compound; space group; case; theory; remark; ΔE_sub [eV]
TaNbW2Se8; Pmm2, No. 25; arsenic on the selenium site (site 3 of 4), 1/16 substitution; r2SCAN+rVV10; doubtful: it includes the strain energy of another functional's geometry; 1.76
IrPtSi2; P2_1/m, No. 11; indium on the iridium site, 1/8 substitution; SevenNet-0 (machine-learned potential); -; 1.89
SnPb3TeSe3; Cm, No. 8; bismuth on the tellurium site, 1/4 substitution; r2SCAN meta-GGA; doubtful: it includes the strain energy of another functional's geometry; 1.17
SnSi5C6; P3m1, No. 156; boron on the carbon site (site 2 of 6), 1/24 substitution; DFT (PBEsol); -; 1.71
tungstenite (WS2); P6_3/mmc, No. 194; niobium on the tungsten site, 1/8 substitution; rVV10; -; -0.81
HfTiN2; Pmmn, No. 59; tin on the titanium site, 1/8 substitution; DFT (PBEsol); -; 6.42
WMoAl10; P312, No. 149; gallium on the aluminum site (site 5 of 5), 1/30 substitution; DFT (PBEsol); doubtful: it includes the strain energy of another functional's geometry; 0.16
ScSi2NbO8; I-4m2, No. 119; tantalum on the niobium site, 1/4 substitution; DFT (PBEsol); -; -0.67
MgHg4Te5; F222, No. 22; indium on the mercury site (site 1 of 2), 1/12 substitution; DFT (PBEsol); -; 0.15
ZrMo3Te8; Pm, No. 6; indium on the molybdenum site (site 2 of 3), 1/6 substitution; MACE-MPA-0 (machine-learned potential); doubtful: it includes the strain energy of another functional's geometry; 1.25
InGa3Te2S2; P3m1; Sb substituting for Te (site 2 of 2), 1 in 8; PBE+D3(BJ); doubtful; 1.22
theta-Al2Cu; -; silver on the copper site, 1/8 substitution; SCAN; doubtful: it includes the strain energy of another functional's geometry; 0.84
SrAuSi3; I4mm; Pd substituting for Au, 1 in 5; vdW-DF-C09; doubtful: it includes the strain energy of another functional's geometry; -0.89
HfTiC2; P4/mmm, No. 123; oxygen on the carbon site (next to 2 Hf and 4 Ti), 1/16 substitution; SevenNet-0 (machine-learned potential); -; -4.43
BaSrTi2O6; P4mm, No. 99; nitrogen on the oxygen site (site 2 of 4), 1/24 substitution; DFT (PBE); -; 5.24
InGa3Te4; P3m1; Cd substituting for In, 1 in 4; PBE+D3(BJ); -; 0.55
cubic Laves phase Mg2La; -; cadmium on the magnesium site, 1/16 substitution; DFT (PBEsol); -; -0.54
ScAuGe; P6_3mc, No. 186; platinum on the gold site, 1/12 substitution; MACE-MPA-0 (machine-learned potential); -; -1.07
InBP2; R3m, No. 160; tellurium on the phosphorus site (4-fold site), 1/14 substitution; DFT-LDA; doubtful: it includes the strain energy of another functional's geometry; 1.85
WMoS4; Pmma; Nb substituting for Mo, 1 in 4; optB88-vdW; doubtful: it includes the strain energy of another functional's geometry; -0.50
TiSi; Cmmm, No. 65; hafnium on the titanium site, 1/16 substitution; DFT (PBE); -; 0.31
Ge2Si3; Cm, No. 8; boron on the silicon site (next to 1 Ge and 3 Si), 1/18 substitution; DFT (PBEsol); -; 0.62
TiTaSi4; F222, No. 22; gallium on the silicon site (14-fold site), 1/24 substitution; r2SCAN+rVV10; doubtful: it includes the strain energy of another functional's geometry; 0.28
Ga2AlAs3; P3m1, No. 156; bismuth on the arsenic site (next to 4 Ga), 1/12 substitution; revPBE; doubtful: it includes the strain energy of another functional's geometry; 1.21
CoSi2; I4/mmm, No. 139; nickel on the silicon site, -0.8% biaxial strain in the (001) plane, 1/16 doping; PET-OMat-S (machine-learned potential); -; 0.71
NiAl; R-3m, No. 166; manganese on the nickel site, 1/16 substitution; SevenNet-l3i5 (machine-learned potential); -; 0.42
GaAlO3; R32, No. 155; chlorine on the oxygen site (site 1 of 2), 1/24 substitution; DFT (PBE); doubtful: it includes the strain energy of another functional's geometry; 6.40
perovskite MgCNi3; -; boron on the carbon site, 1/8 substitution; PET-OMAD-S (machine-learned potential); -; -0.44
Pt4AlGa7; P-43m, No. 215; cadmium on the gallium site (site 2 of 3), 1/28 substitution; PET-MAD-S 1.6 (machine-learned potential); -; 0.57
Zr2AlC MAX phase; P6_3/mmc, No. 194; sulfur on the carbon site, 1/8 substitution; DFT (PBEsol); -; -1.02
C; Fmmm, No. 69; nitrogen on a lattice site, 1/64 substitution; DFT-LDA; doubtful: it includes the strain energy of another functional's geometry; -0.09
InGaO3; P1, No. 1; mercury on the gallium site (4-fold site), 1/6 substitution; PET-OMat-S+D3(BJ) (machine-learned potential); -; 4.93